{"compound": "monoclinic lutetium carbodiimide", "space_group": "C2/m", "method": "r²SCAN", "calculated band gap [eV]": 3.98}